compound, system, functional, remark, result
reaction of adsorbed MoNI₂ with adsorbed H to produce adsorbed MoNI and HI on the Mo/N-terminated (001) surface of β-Mo₂N, -, optB88-vdW//rev-vdW-DF2, this method puts whole depositions too far uphill, reaction energy (each species adsorbed separately) 1.76 eV
dissociation of adsorbed SiH₂I₂ into SiHI₂* and H* on Si-terminated t-WSi₂(112) (tetragonal), -, optB88-vdW//rev-vdW-DF2, not checked against measurements, reaction energy (each species adsorbed separately) -1.31 eV
(2×1)-reconstructed Si(100) carrying one Br on every dimer atom, "etch step (*Si)SiBr3 → *SiBr + SiBr2(g) (SiBr2 leaving; once the site has reacted with 2 HBr), 1.18 nm² slab cell", HSE06-D3(BJ)//r²SCAN+rVV10, not checked against measurements; includes the strain of a crowded layer, "reaction energy (to the adsorbed products, before desorption) 0.25 eV"
the reaction CCN* → C2* + N* on Ru(10-15), -, rev-vdW-DF2, not checked against measurements, reaction energy (each species adsorbed separately) -0.95 eV
fluorinated (1̄11) facet of m-HfO₂ carrying 18.3 F per square nanometre, "ligand transfer F* + AlCl(CH3)2 → Cl* + AlF(CH3)2, which hands Cl to a top Hf atom (originally bonded to 5 F and 3 O; already with 1 Cl in place of as many F), 1.31 nm² slab cell", rev-vdW-DF2//r²SCAN+rVV10, "not checked against measurements; the ligand ends on another atom; the starting surface has a lower form; the surface is metastable, as it has a lower form", reaction energy (from the separated reactants to the separated products) 0.07 eV; desorption energy of the gaseous product 0.64 eV
BHF₂* dissociation to BHF* + F* at the (110) surface of tungsten, -, rev-vdW-DF2, not checked against measurements, reaction energy (each species adsorbed separately) -0.29 eV
bare Cu(111), "reaction pyridine → C5H4N* + H* (by C-H scission), 0.88 nm² cell", rev-vdW-DF2//r²SCAN+rVV10, not checked against measurements, reaction energy (from the separated reactants to the adsorbed products) -0.35 eV
the reaction BHF2* → BF2* + H* on Mo(111), -, optB88-vdW//rev-vdW-DF2, not checked against measurements, reaction energy (each species adsorbed separately) -0.06 eV
α-cristobalite SiO₂(101) terminated by 4.9 non-geminal single silanol groups per nm², "reaction O-Sn(NMe2)3* + O3 → O-Sn(NMe2)2(NMeCH2-OOOH)* (oxidant's insertion; following O-H* + Sn(NMe2)4 → O-Sn(NMe2)3* + HNMe2; the grafted Sn is bonded to one O of the surface), in-plane supercell area 1.63 nm²", r²SCAN+rVV10, not checked against measurements, "reaction energy (from the separated reactants to the product) -2.50 eV; reaction energy (from the separated reactants to the product, at the best site found) -2.76 eV"
decomposition of surface-bound CHNH to surface-bound CH and NH on silicon-terminated tetragonal MoSi₂(112), -, rev-vdW-DF2, not checked against measurements; the surface itself rearranges, reaction energy (each species adsorbed separately) -1.28 eV
non-crystalline Ta₂O₅ with 4.7 surface OH groups per square nanometer, "reaction O-H* + HfCpCl3 → O-Hf(C5H5)Cl2* + HCl (HfCpCl3 = trichloro(cyclopentadienyl)hafnium), in-plane cell area 1.27 nm²", rev-vdW-DF2//r²SCAN+rVV10, not checked against measurements; one patch of a glass that a learned potential made; other bonds change too; the slab has a lower form, reaction energy (from the separated reactants to the adsorbed products) -1.14 eV; reaction energy (from the separated reactants to the separated products) -0.67 eV; desorption energy of the gaseous product 0.48 eV
bare C54-TiSi2(001), "reaction HfCl4 → HfCl3* + Cl* at a full inhibitor layer of 3-hexyne (bound by hexyne → C6H9* + H*; 2.6 per nm²), less one molecule per cell,, 1.57 nm² cell", r²SCAN+rVV10, not checked against measurements; the slab has a lower form, reaction energy (from the separated reactants to the adsorbed products) -2.80 eV